Computed values

| Crystal | Theory | Remark | D_0 [eV] |
|---|---|---|---|
| the gas-phase dissociation Zr(MeCp)Me → ZrMe + MeCp | CCSD(T)//ωB97X-D3(BJ) | not checked against measurements; a ground state's spin is unsure; spin-contaminated | 4.57 |
| gas-phase dissociation MnCp(C2H4)(CO)2 → Mn(C2H4)(CO)2 + Cp | B2GP-PLYP-D3(BJ)//ωB97X-D3(BJ) | not checked against measurements; the double hybrid and the other functionals disagree; spin-contaminated | 5.15 |
| gas-phase dissociation VH(vinyl)3 → VH(vinyl)2 + C2H3 | r2SCAN-D4//ωB97X-D3(BJ) | not checked against measurements | 2.24 |